DFT results

| Formula | Symmetry | Case | Functional | Remark | Result | experiment |
|---|---|---|---|---|---|---|
| anti-Ruddlesden-Popper Ca4P2O | - | - | PET-MAD-S 1.6 (machine-learned potential) | - | volume 22 A^3/atom | - |
| monoclinic AuAlAsBr (010) surface | Cc | 13.7 Å film | DFT (PBE) | - | E_vac − E_VBM 5.3 eV | - |
| monoclinic MgSn5O6 | Pm | 2D form, 2 layers | PBE+D3(BJ) | - | cleavage energy 0.5 J/m^2 | - |
| monoclinic PbSiGe2 (010) surface | Cm | 10.5 Å film | DFT (PBE) | - | conduction band minimum below the vacuum level 4.5 eV | - |
| tetragonal RbGaF4 | I-4m2 | - | DFT (LDA) | - | volume 16 A^3/atom | - |
| tetragonal Fe2CoNi (110) surface | P4/mmm | 4.1 Å film | DFT (PBE) | - | average distance from each atom to its closest neighbor 2.385 Å; separation of the film's two opposite outermost atomic planes 2.205 Å; closest atom–atom distance 2.378 Å | - |
| wurtzite AlN | P63mc | - | PBE0 | - | calculated band gap 6.1 eV | band gap 6.2 eV (2H, direct) |
| triclinic Hf2TiVO8 | P1 | neutral vanadium-on-Hf antisite defect (site 2 of 2), 36-atom cell, from the pure elements | DFT (r2SCAN) | doubtful | formation energy E_f 3.0 eV | - |
| tetragonal CoNiSi4 | P4/nmm | - | MACE-MPA-0 (machine-learned potential) | - | volume 13 A^3/atom | - |
| HgTe | P3221 | - | DFT (PBE) | - | calculated smallest valence-to-conduction band gap at the same k-point 0.843 eV | HgTe (F-43m): band gap 0.0 eV (300 K) |
| tetragonal MoGeSi (110) surface | I4mm | 11.6 Å film | DFT (PBEsol) | doubtful: it includes the strain energy of another functional's geometry | surface energy γ 2.2 J/m^2 | - |
| orthorhombic ScVSiGe (010) surface | Pmc21 | 15.2 Å film | DFT (PBEsol) | - | average distance from each atom to its closest neighbor 2.514 Å; separation of the film's two opposite outermost atomic planes 14.49 Å; closest atom–atom distance 2.390 Å | - |
| tetragonal HfZrNb2O8 | I-42m | neutral Hf self-interstitial, 24-atom cell | DFT (PBEsol) | - | largest displacement of a host atom 2.441 Å | - |
| HfSiO4 | Cmmm | (010) surface, 13.1 Å film | HSE06@PBE | - | calculated smallest valence-to-conduction band gap at the same k-point 3.492 eV | - |
| monoclinic Cd5S3SeTe | Cm | neutral Cd vacancy defect (site 4 of 5), 30-atom cell | DFT (PBEsol) | - | average nearest-neighbor outward relaxation at the defect site -0.093 Å; largest displacement of a host atom 0.365 Å | - |
| orthorhombic ordered Ga0.2Al0.8As (100) surface | Imm2 | 8.0 Å film | DFT (PBE) | - | conduction band minimum below the vacuum level 4.2 eV | - |
| monoclinic NiPt7GeSi7 | Pm | - | DFT (PBE) | - | ρ 11.57 g/cm³; average distance from each atom to its closest neighbor 2.411 Å; a-axis lattice constant 5.625 Å; b-axis lattice constant 3.602 Å; c 12.00 Å; angle β between the conventional lattice vectors a and c 90.08 deg | - |
| cubic GaN | - | - | DFT (PBE) | - | a-axis lattice constant 4.548 Å; ρ 5.910 g/cm³; average distance from each atom to its closest neighbor 1.970 Å; average nearest-neighbor distance around Ga (CN = 4) 1.970 Å | a = 4.511 Å (cubic), density 6.095 g/cm³ (zincblende) |
| Li2AuAlAs2 | R3m | Cd substituting for Li (10-fold site), 25% Cd | WC | doubtful: this method may have relaxed the cell to another structure than the given one | DOS near E_F (about ±0.4 eV) 0.252 states/eV per atom | - |
| NaGaO2 | - | 2D form | PW91 | doubtful | E_vac − E_VBM 1.9 eV | - |
| cubic Te (001) surface | Pm-3m | 16.0 Å film | DFT (PBEsol) | doubtful: it includes the strain energy of another functional's geometry | surface energy γ 0.3 J/m^2 | - |
| orthorhombic BaCl2 | Pnma | (010) surface, 7.1 Å film | HSE06@PBE | - | calculated smallest valence-to-conduction band gap at the same k-point 6.564 eV | - |
| spinel Cd2SiO4 | - | - | HSE06@PBE | - | calculated band gap 2.8 eV | - |
| hexagonal ordered Hg0.5Zn0.5S (10-10) surface | P63mc | 6.8 Å film | DFT (r2SCAN) | - | average distance from each atom to its closest neighbor 2.320 Å; separation of the film's two opposite outermost atomic planes 6.540 Å; closest atom–atom distance 2.199 Å | - |